{"compound": "wurtzite GaN alloyed with Mg and Ti at 16.7% and 16.7% of the cation sites, respectively", "system": "(0001) thin film under -2% biaxial strain, one quasirandom Ga32Mg8Ti8N48 supercell, monodomain state", "method": "DFT-PBEsol", "remark": "not checked against measurements", "C11 [GPa]": 308, "C12 [GPa]": 147, "C13 [GPa]": 114, "C33 [GPa]": 318, "C44 [GPa]": 68}
{"compound": "amorphous InGaZnO4 cooled from the melt at 270 K/ps", "system": "O atom (bonded to 2 In and 1 Ga; 3.20 Å from the defect) at interstitial H (charge +1; as a hydroxyl; nearest metals Ga at 2.4 Å, Ga at 2.6 Å, In at 2.7 Å, In at 2.8 Å and Ga at 2.9 Å)", "method": "DFT (r2SCAN)", "remark": "not checked against measurements; a learned potential made the glass; without the cell's charged background, about 0.2 eV higher per unit of positive charge; with the core hole its sign may differ", "O 1s binding energy shift in the initial-state approximation, relative to the O mean in the pristine film [eV]": 0.02, "change in the atom's initial-state O 1s binding energy on introducing the defect [eV]": 0.08}
{"compound": "gaseous bis(dimethylamino)dimethylsilane (SiMe2(NMe2)2)", "system": "N atom (bonded to 2 C and Si; one of 2 alike), gas phase, single molecule", "method": "r2SCAN+rVV10", "N–C bond length [Å]": 1.45, "N–Si bond length [Å]": 1.72}
{"compound": "polar orthorhombic HfO2", "space_group": "Pca2_1", "system": "carbon-on-oxygen substitution adjacent to an oxygen vacancy defect, most stable geometry for each charge state", "method": "hybrid DFT (HSE06)", "remark": "an unsure charge correction; its two charges lie on unlike sites or axes; not checked against measurements", "pressure coefficient of the (-2/-4) transition level relative to the valence band maximum [meV/GPa]": 17, "shift per unit pressure of the (-2/-4) trap depth measured from the conduction band edge, EC − ET [meV/GPa]": -8}
{"compound": "bond scission of adsorbed SiHCH3 that gives SiCH3* and H* on cobalt (0001)", "method": "harmonic transition-state theory on optB88-vdW//rev-vdW-DF2", "remark": "the same calculation in rev-vdW-DF2 missed its lab check on barriers", "log10(k1/s⁻¹), forward step, T = 200 °C": 12.8, "log10(k1/s⁻¹), forward step, T = 300 °C": 12.8, "log10(k1/s⁻¹), forward step, T = 400 °C": 12.8, "300 °C reverse rate constant per site at unit coverages, log10(k/s⁻¹)": 11.1}
{"compound": "wurtzite AlN(0001) capacitor with short-circuited Al(111) electrodes", "system": "monodomain ferroelectric 10 cation layers thick, fcc Al constrained to its in-plane lattice, abrupt interfaces", "method": "LDA on r2SCAN+rVV10 geometries", "remark": "the same calculation in r2SCAN+rVV10 missed its lab check; an electrode reconstructed; includes any change in the interface's bonding", "Φn(P away from electrode) − Φn(P toward electrode) [eV]": -0.06}
{"compound": "CHCHCHCC* decomposition to CHCHCH* + C2* on an Si-terminated PtSi(011) slab with axes labelled so that b < a < c", "method": "optB88-vdW//rev-vdW-DF2", "remark": "not checked against measurements; the surface itself rearranges", "ΔEr (each adsorbed species calculated separately) [eV]": 1.10}
{"compound": "the reaction SiBrN(CH3)2* → N(CH3)2* + SiBr* on Si-terminated tetragonal MoSi2(112)", "method": "harmonic transition-state theory on RPBE//rev-vdW-DF2", "log10(k1/s⁻¹), forward step, T = 200 °C": 12.8, "log10(k1/s⁻¹), forward step, T = 300 °C": 12.8, "log10(k1/s⁻¹), forward step, T = 400 °C": 12.9}
{"compound": "acid hydrolysis of the Si–C bond in the low-k organosilicate cluster model Si(OH)2F-CH3 by aqueous H3O⁺", "system": "3 additional explicit water molecules, 1 M etchant, associative mechanism", "method": "ωB97M-V/SMD//B3LYP-D4", "remark": "this method missed its lab check; probably too high, as the hydronium must stay beside the bond", "Gibbs free energy of the reactant complex relative to the separated reactants at 25 °C [kJ mol⁻¹]": 32.7, "Gibbs energy of activation Δ‡G for TS1 measured from the isolated reactants (formation of the Si-O bond, 25 °C) [kJ mol⁻¹]": 66.0, "G_rel of the intermediate (adduct, 25 °C, separated reactants as reference) [kJ mol⁻¹]": 65.0, "Gibbs free energy of TS2 (Si–C bond cleavage with 2 H transfers) relative to the separated reactants at 25 °C [kJ mol⁻¹]": 192.9, "relative Gibbs energy of the post-reaction complex (25 °C, separated reactants as zero) [kJ mol⁻¹]": -44.4}
{"compound": "CF3I-adsorbed α-cristobalite SiO2 (101) surface, 4.9 single silanol groups/nm²", "system": "undissociated, 0.61 molecules/nm²", "method": "r2SCAN+rVV10", "adsorption-induced deformation energy of the surface [eV]": 0.03, "ΔE_def of the adsorbate [eV]": 0.00, "interaction energy between the deformed adsorbate and the deformed surface [eV]": -0.43, "adsorption energy contribution from nonlocal vdW correlation [eV]": -0.24, "ΔE_ZPE on adsorption [eV]": 0.01, "highest harmonic wavenumber of the adsorbate [cm⁻¹]": 1165}
{"compound": "amorphous In-Ga-Zn-O (In:Ga:Zn = 4:1:1)", "system": "metal with a share of the trapped electrons at an O vacancy holding one H (charge -1; with two electrons trapped on metals)", "method": "LAK on r2SCAN geometries", "remark": "such values missed their lab check; a learned potential made the glass; some sites may ionize in a larger cell; some sites aren't minima in HSE06; some sites include a lasting rearrangement of the glass; most sites are probably less stable than at charge +1", "arithmetic mean of the unsigned ⁷¹Ga quadrupole couplings C_Q (eQV_zz/h) at 4 such gallium sites [MHz]": 17.1, "smallest magnitude of the ⁷¹Ga quadrupole coupling constant C_Q over 4 sites where the metal is Ga [MHz]": 9.7, "max abs(C_Q) of ⁷¹Ga for 4 sites with Ga as that atom [MHz]": 27.0, "1σ variability of the ⁷¹Ga QCC magnitude (C_Q) among 4 Ga sites [MHz]": 8.6}
{"compound": "body-centered cubic W", "system": "carbon diffusing interstitially, path: the lowest for long-range travel", "method": "RPBE", "remark": "the same calculation in PBEsol missed its lab check", "activation volume for migration (positive when the barrier increases with pressure) [Å^3]": 1.4, "strain derivative of the migration barrier for biaxial strain in the (110) plane (tensile positive), minimum over orientations [meV/%]": -76, "highest slope of migration energy vs. tensile biaxial strain in the (110) plane among hop orientations [meV/%]": 58, "smallest signed change in migration barrier per unit tensile strain over all orientations, uniaxial stress along [100] [meV/%]": -74, "largest (most positive) strain coefficient of the migration energy among orientations, under uniaxial tension along [100] [meV/%]": 113}
{"compound": "co-substituted orthorhombic HfO2 (space group Pbcn, No. 60) with cation-site occupancies of 6.25% Gd and 6.25% Sc and 3.12% of the O sublattice unoccupied to balance the charge", "system": "zero pressure, one Hf28Gd2Sc2O62 SQS", "method": "r2SCAN+rVV10", "mean qB(Gd) [e]": 2.22, "mean qB(Hf) [e]": 2.73, "mean qB(Sc) [e]": 2.10, "mean qB(O) [e]": -1.37}
{"compound": "the aqueous cleavage of the Si-O bond of SiF3-OB(OH)3⁻ (a cluster model of borosilicate glass) by HF2⁻", "system": "3 further explicit waters, etchant at 1 mol/L, associative path", "method": "PBE0-D3(BJ)/SMD//B3LYP-D4", "remark": "this method missed its lab check; continuum solvation is poor at so high a charge", "relative free energy ΔG of the adduct INT3 at 25 °C with the separated reactants as reference [kJ mol⁻¹]": 0.5, "ΔG(isolated reactants → Si–O cleavage TS4) at 25 °C [kJ mol⁻¹]": 21.1, "relative Gibbs energy of the post-reaction complex (25 °C, separated reactants as zero) [kJ mol⁻¹]": -20.1}
{"compound": "neutral Al atom interacting with a neutral Pt atom in vacuum", "system": "lowest-energy electronic state found", "method": "scalar-relativistic r2SCAN", "splitting between the two lowest-energy electron configurations found (R = 0.9 Å) [eV]": 0.98, "splitting between the two lowest-energy electron configurations found (R = 1 Å) [eV]": 0.03, "splitting between the two lowest-energy electron configurations found (R = 1.1 Å) [eV]": 0.84}
{"compound": "Si(111), with one H on each top Si atom", "system": "etch step (*Si)3SiF + HCl(g) → (*Si)2SiClF + *SiH (HCl breaking the Si-Si back bond), 1.15 nm² cell", "method": "ωB97M-V//r2SCAN+rVV10 with a CCSD(T) cluster correction", "remark": "not checked against measurements", "energy of adsorption before the reaction step (negative if bound) [eV]": -0.21, "ΔE_rxn (separated reactants → product) [eV]": -0.14}
{"compound": "clean Cu(111) surface", "system": "reaction Hf(OiPr)4 → Hf(OiPr)3* + OiPr* (Hf(OiPr)4 = tetraisopropoxohafnium) at a full inhibitor layer of acetylacetone (enol) (bound by Hacac → C5H7O2* + ½ H2; 2.7 per nm²), less one molecule per cell,, 1.48 nm² surface unit cell, gas-phase pressure of 10 Pa", "method": "transition-state theory on r2SCAN+rVV10", "remark": "not checked against measurements; from a constrained structure, not a true saddle; the inhibitors move aside, over an unknown barrier; with estimated vibrations", "kB T² d ln k/dT for the reaction from the adsorbed state at 250 °C [eV]": 0.82, "log₁₀ of the Arrhenius prefactor for the surface reaction starting from the adsorbed state, in s⁻¹, at 250 °C": 13.1, "log10 of the first-order rate constant for reaction of the adsorbed species, in s⁻¹, at 250 °C": 5.2, "lg(rf / s⁻¹) per site, reverse reaction excluded, T = 250 °C": -1.1}
{"compound": "amorphous In-Ga-Zn-O (In:Ga:Zn = 2:1:1)", "system": "O atom (bonded to 1 In, 1 Ga and 2 Zn; 3.40 Å from the defect) at an O vacancy (charge 0; the missing O was bonded to 1 In, 1 Ga and 1 Zn; nearest metals Zn at 1.5 Å, Ga at 1.7 Å, In at 2.1 Å, Ga at 2.9 Å and Zn at 3.5 Å)", "method": "LAK on r2SCAN geometries", "remark": "such values missed their lab check; a learned potential made the glass", "¹⁷O C_Q [MHz]": -2.18}
{"compound": "TiCpCl3 adsorbed on Si-terminated C54-TiSi2(111) precovered with 8.8 Cl per nm²", "system": "in-plane cell area 1.36 nm²", "method": "rev-vdW-DF2", "remark": "the surface itself rearranges; the layer rearranges into a lower form than its reference; the search may have missed a lower arrangement of the layer; may include a further rebuilding of the surface", "net charge of the adsorbed species by Bader analysis [e]": 0.01, "adsorption-induced work function shift Δφ [eV]": -0.33, "highest harmonic vibrational frequency of the adsorbate [cm⁻¹]": 3165}
{"compound": "amorphous In-Zn mixed oxide with a molar In-to-Zn ratio of 1:5", "system": "Zn atom (bonded to 4 O and 1 H; to 5 O without the defect; 1.92 Å from the defect) at interstitial H (charge -1; as H on metal; nearest metals Zn at 1.7 Å, Zn at 1.9 Å, In at 2.5 Å, Zn at 2.6 Å and Zn at 2.7 Å)", "method": "HSE06 on r2SCAN geometries", "remark": "such values missed their lab check; a learned potential made the glass; usually not the lowest form at this charge", "⁶⁷Zn quadrupole coupling constant (C_Q) [MHz]": 21.1}
{"compound": "wurtzite AlN alloyed with Ca and Ta at 33.3% and 16.7% of the cation sites, respectively", "system": "zero pressure, one Al24Ca16Ta8N48 SQS", "method": "hybrid DFT (HSE06)", "remark": "the same calculation in r2SCAN+rVV10 missed its lab check", "εxx^∞ (x ⊥ c)": 4.96, "out-of-plane optical dielectric constant (parallel to c)": 5.16}
{"compound": "gas-phase reaction [Ca(NMe2)2]2 → 2 Ca(NMe2)2", "method": "a collision-limit estimate on r2SCAN-D4//PBE0-D3(BJ)", "remark": "not checked against measurements", "log₁₀ of the upper-bound high-pressure-limit rate coefficient in s⁻¹ at 200 °C": -9.5, "log₁₀ of the upper-bound high-pressure-limit rate coefficient in s⁻¹ at 300 °C": -4.5, "log₁₀ of the upper-bound high-pressure-limit rate coefficient in s⁻¹ at 400 °C": -1.1}
{"compound": "oxygen vacancy in amorphous Ga–Zn–O (Ga:Zn = 5:1)", "system": "sample #1, 174 atoms", "method": "DFT (r2SCAN)", "remark": "a learned potential made the glass; not checked against measurements; corrected for the glass's own relaxation; a lower path may be missing", "long-range diffusion barrier relative to the most stable site, q = +2 [eV]": 1.95}
{"compound": "CsCl-type LaAg", "space_group": "Pm-3m", "system": "relaxed using the r2SCAN functional", "method": "LAK + Boltzmann transport with a constant relaxation time", "remark": "the same calculation in r2SCAN missed its lab check on Hall coefficients for a constant mean free path; the lattice has imaginary phonons at 295 K in one or more functionals", "low-field Hall coefficient R0 at T = 295 K [×10⁻¹⁰ m³/C]": 1.20}
{"compound": "H_i defect in amorphous In-Zn oxide, cation ratio In:Zn = 1:1", "system": "sample #3, 162 atoms", "method": "HSE06 (relaxed in HSE06)", "remark": "a learned potential made the glass; not checked against measurements; the RPA puts such levels lower in energy", "conduction band minimum minus the (+1/-1) transition level from the lowest formation energy over sites in each charge state (only the hydride included for -1) [eV]": -1.27, "(+1/-1) charge transition level below the conduction band minimum, between the most stable site of each charge state [eV]": -1.02}
{"compound": "TiN(111) capped by 1 ML O in the next-layer N positions, with one in three O bearing H", "system": "HfCl4 adsorbed, 0.93 nm² surface unit cell, gas-phase pressure of 10 Pa", "method": "transition-state theory on optB88-vdW//r2SCAN+rVV10", "remark": "not checked against measurements; includes a surface proton's move", "log10(equilibrium coverage) of the molecularly adsorbed species at 250 °C, as a fraction of sites and with reactions neglected": -1.5}
{"compound": "hydroxylated bixbyite In2O3(111) (3.4 bridging OH nm⁻²)", "system": "reaction O-H* + O-GaMe2* → (O)2GaMe* + CH4 (later ligand exchange; following O-H* + GaMe3 → O-GaMe2* + CH4; the grafted Ga is bonded to one O and one OH of the surface), A = 1.78 nm² per surface cell", "method": "ωB97M-V//r2SCAN+rVV10", "remark": "not checked against measurements", "reaction energy to separated products at the most favourable site found [eV]": 0.87}
{"compound": "interfacial Mo at coincident Ru(0001)/low-quartz SiO2(0001) (O-terminated)", "system": "solute coverage 1 atom per 0.82 nm², 13:4 coincidence cell, 13.9° rotation, SiO2 strained -0.9% and -0.9%", "method": "DFT-PBEsol", "remark": "the same calculation in r2SCAN missed its lab check; an idealized interface, with no sites tried inside the SiO2; the fracture surfaces are metastable; the bare oxygen-rich face may have a lower form", "ΔW_sep per solute atom (Rice-Wang), solute on the Ru fracture surface, negative for embrittlement [eV]": 0.83}
{"compound": "aqueous reaction SiF3-NHSiH3 + HF2⁻ (Si–N scission, SiN_x cluster model)", "system": "3 additional explicit water molecules, 1 M etchant, associative mechanism", "method": "r2SCAN-D4/SMD//B3LYP-D4", "remark": "this method missed its lab check", "relative Gibbs energy of the post-reaction complex (25 °C, separated reactants as zero) [kJ mol⁻¹]": -86.8}
{"compound": "one W atom on a substrate-free 1T-HfS2 single layer with an isolated S vacancy in the upper atomic plane of S", "system": "relaxed adsorption geometry, approach from above", "method": "r2SCAN+rVV10", "remark": "this method missed its lab check", "vertical displacement from the sheet midplane, upward positive [Å]": 2.02}
{"compound": "the gas-phase protolysis SiH2Cl2 + HI → SiH2ClI + HCl", "method": "transition-state theory with Eckart tunneling on CCSD(T)//ωB97X-D3(BJ)", "remark": "the same calculation in ωB97M-V missed its lab check on rates; its basis overbinds saddles with such heavy atoms, so the barrier is probably too low", "log10 k at 100 °C (high-pressure limit, k in cm³ molecule⁻¹ s⁻¹)": -35.5, "log10 k at 200 °C (high-pressure limit, k in cm³ molecule⁻¹ s⁻¹)": -30.7, "log10 k at 300 °C (high-pressure limit, k in cm³ molecule⁻¹ s⁻¹)": -27.6, "log10 k at 400 °C (high-pressure limit, k in cm³ molecule⁻¹ s⁻¹)": -25.3}
{"compound": "Y/Ta-substituted CaTiO3 in the perovskite structure (1 Ti-site Y and 1 Ti-site Ta per 8 f.u.)", "system": "most stable of the configurations tested, unstressed, P1 space group", "method": "HSE06 on r2SCAN+rVV10 geometries", "remark": "not checked against measurements", "calculated band gap [eV]": 4.00}